First-principles data

| Compound | Space group | Functional | Result |
|---|---|---|---|
| K4UO5 | P-1 | r2SCAN | second-order elastic constant C44 24.9 GPa; second-order elastic constant C55 22.9 GPa; second-order elastic constant C66 19.9 GPa; second-order elastic constant C14 1.4 GPa; second-order elastic constant C15 5.2 GPa; second-order elastic constant C16 2.4 GPa |
| Cu2YSb2O4Se2 | I4/mmm, no. 139 | r2SCAN+rVV10 | second-order elastic constant C11 166 GPa; second-order elastic constant C12 84.9 GPa; second-order elastic constant C13 35.6 GPa; second-order elastic constant C33 99.8 GPa; second-order elastic constant C44 37.6 GPa; second-order elastic constant C66 81.0 GPa |
| FeRh2Ir9 | P4/mmm | r2SCAN | second-order elastic constant C11 540 GPa; second-order elastic constant C12 244 GPa; second-order elastic constant C13 234 GPa; second-order elastic constant C33 529 GPa; second-order elastic constant C44 241 GPa; second-order elastic constant C66 245 GPa |
| RhPS | P2_13, no. 198 | r2SCAN | second-order elastic constant C11 386 GPa; second-order elastic constant C12 67.3 GPa; second-order elastic constant C44 93.6 GPa |
| Al3Sc2Ge2 | C2/m, no. 12 | r2SCAN | second-order elastic constant C11 196 GPa; second-order elastic constant C12 54.2 GPa; second-order elastic constant C13 37.2 GPa; second-order elastic constant C22 174 GPa; second-order elastic constant C23 66.0 GPa; second-order elastic constant C33 164 GPa |
| YRu2B2 | Fddd | r2SCAN | second-order elastic constant C11 267 GPa; second-order elastic constant C12 155 GPa; second-order elastic constant C13 177 GPa; second-order elastic constant C22 333 GPa; second-order elastic constant C23 104 GPa; second-order elastic constant C33 259 GPa |
| AgLa3N | Cmcm, no. 63 | r2SCAN+rVV10 | second-order elastic constant C11 76.6 GPa; second-order elastic constant C12 40.2 GPa; second-order elastic constant C13 49.3 GPa; second-order elastic constant C22 79.4 GPa; second-order elastic constant C23 45.3 GPa; second-order elastic constant C33 85.6 GPa |
| Y5SbTe5 | C2/m, no. 12 | r2SCAN+rVV10 | second-order elastic constant C11 104 GPa; second-order elastic constant C12 14.1 GPa; second-order elastic constant C13 33.6 GPa; second-order elastic constant C22 148 GPa; second-order elastic constant C23 14.8 GPa; second-order elastic constant C33 107 GPa |
| Mg(NO3)2·2H2O | P2_1/c, no. 14 | r2SCAN+rVV10 | second-order elastic constant C11 68.2 GPa; second-order elastic constant C12 10.8 GPa; second-order elastic constant C13 14.6 GPa; second-order elastic constant C22 42.0 GPa; second-order elastic constant C23 21.0 GPa; second-order elastic constant C33 42.9 GPa |
| Ni6NbZr | P-6m2, no. 187 | r2SCAN | second-order elastic constant C11 347 GPa; second-order elastic constant C12 144 GPa; second-order elastic constant C13 135 GPa; second-order elastic constant C33 368 GPa; second-order elastic constant C44 63.4 GPa |
| MgCoZn11 | C2/m | r2SCAN | second-order elastic constant C46 -7.2 GPa |
| SrLu2S4 | Pnma | r2SCAN | second-order elastic constant C44 46.3 GPa; second-order elastic constant C55 31.6 GPa; second-order elastic constant C66 35.7 GPa |
| NbNi5Zn2 | I4/mmm | r2SCAN | second-order elastic constant C11 280 GPa; second-order elastic constant C12 148 GPa; second-order elastic constant C13 162 GPa; second-order elastic constant C33 255 GPa; second-order elastic constant C44 127 GPa; second-order elastic constant C66 118 GPa |
| SnCr4Se8 | F-43m, no. 216 | r2SCAN | second-order elastic constant C11 73.6 GPa; second-order elastic constant C12 40.2 GPa; second-order elastic constant C44 30.9 GPa |
| CaMg5Cu2 | Immm | r2SCAN | second-order elastic constant C11 50.6 GPa; second-order elastic constant C12 34.1 GPa; second-order elastic constant C13 39.9 GPa; second-order elastic constant C22 84.9 GPa; second-order elastic constant C23 24.4 GPa; second-order elastic constant C33 64.1 GPa |
| C2H3F2NO | P21/c | r2SCAN+rVV10 | second-order elastic constant C46 -2.9 GPa |
| NiY6Te5 | C2/m, no. 12 | r2SCAN+rVV10 | second-order elastic constant C44 41.6 GPa; second-order elastic constant C55 43.2 GPa; second-order elastic constant C66 35.4 GPa; second-order elastic constant C15 -9.5 GPa; second-order elastic constant C25 10.6 GPa; second-order elastic constant C35 0.0 GPa |
| In2IrLa4 | C2/m, no. 12 | r2SCAN | second-order elastic constant C11 46.6 GPa; second-order elastic constant C12 40.4 GPa; second-order elastic constant C13 33.0 GPa; second-order elastic constant C22 73.9 GPa; second-order elastic constant C23 47.4 GPa; second-order elastic constant C33 77.9 GPa |
| AuMg2Ge | P4/mmm, no. 123 | r2SCAN | second-order elastic constant C11 83.1 GPa; second-order elastic constant C12 70.8 GPa; second-order elastic constant C13 67.4 GPa; second-order elastic constant C33 74.4 GPa; second-order elastic constant C44 25.9 GPa; second-order elastic constant C66 27.4 GPa |
| Au2BaTe2S6 | P-1, no. 2 | r2SCAN+rVV10 | second-order elastic constant C45 -4.0 GPa; second-order elastic constant C46 2.2 GPa; second-order elastic constant C56 -3.8 GPa |
| zeta-Fe2N-type V2C | - | r2SCAN | second-order elastic constant C44 123 GPa; second-order elastic constant C55 129 GPa; second-order elastic constant C66 139 GPa |
| 1T-HfTe2 | - | r2SCAN+rVV10 | second-order elastic constant C11 83.7 GPa; second-order elastic constant C12 16.1 GPa; second-order elastic constant C13 9.0 GPa; second-order elastic constant C33 35.8 GPa; second-order elastic constant C44 13.5 GPa; second-order elastic constant C14 -3.9 GPa |
| Hf4Al11Si | Pmmm | r2SCAN | second-order elastic constant C11 217 GPa; second-order elastic constant C12 76.7 GPa; second-order elastic constant C13 60.8 GPa; second-order elastic constant C22 211 GPa; second-order elastic constant C23 58.1 GPa; second-order elastic constant C33 221 GPa |
| GaAuTi | P6_3/mmc, no. 194 | r2SCAN | second-order elastic constant C11 238 GPa; second-order elastic constant C12 126 GPa; second-order elastic constant C13 78.6 GPa; second-order elastic constant C33 182 GPa; second-order elastic constant C44 49.7 GPa |
| IrRu2HfB | P4/mmm, no. 123 | r2SCAN | second-order elastic constant C11 550 GPa; second-order elastic constant C12 121 GPa; second-order elastic constant C13 127 GPa; second-order elastic constant C33 596 GPa; second-order elastic constant C44 143 GPa; second-order elastic constant C66 144 GPa |
| Re3TlS4Cl2 | P-1, no. 2 | r2SCAN+rVV10 | second-order elastic constant C11 121 GPa; second-order elastic constant C12 11.5 GPa; second-order elastic constant C13 10.8 GPa; second-order elastic constant C22 37.4 GPa; second-order elastic constant C23 13.8 GPa; second-order elastic constant C33 35.7 GPa |
| SrLaIr2Ge4 | Amm2 | r2SCAN | second-order elastic constant C44 41.9 GPa; second-order elastic constant C55 40.8 GPa; second-order elastic constant C66 27.4 GPa |
| Al2FeTi | F-43m, no. 216 | r2SCAN | second-order elastic constant C11 145 GPa; second-order elastic constant C12 92.0 GPa; second-order elastic constant C44 109 GPa |
| MoTmO4Br | P-1, no. 2 | r2SCAN | second-order elastic constant C45 1.3 GPa; second-order elastic constant C46 1.6 GPa; second-order elastic constant C56 5.2 GPa |
| Na4Li5(BO3)3 | C2/c | r2SCAN | second-order elastic constant C11 109 GPa; second-order elastic constant C12 47.1 GPa; second-order elastic constant C13 46.5 GPa; second-order elastic constant C22 134 GPa; second-order elastic constant C23 39.1 GPa; second-order elastic constant C33 129 GPa |
| AlMnCa2S5 | Cmc2_1, no. 36 | r2SCAN | second-order elastic constant C11 128 GPa; second-order elastic constant C12 32.3 GPa; second-order elastic constant C13 27.9 GPa; second-order elastic constant C22 66.1 GPa; second-order elastic constant C23 41.3 GPa; second-order elastic constant C33 74.5 GPa |
| PtCo3Sc4 | Pmmm, no. 47 | r2SCAN | second-order elastic constant C11 203 GPa; second-order elastic constant C12 73.1 GPa; second-order elastic constant C13 69.2 GPa; second-order elastic constant C22 200 GPa; second-order elastic constant C23 67.9 GPa; second-order elastic constant C33 195 GPa |